Q: What does GGA-PBE give for WTiO4 in Cmmm, no. 65?
A: The longest O–neighbour distance in the first coordination sphere is 2.030 Å.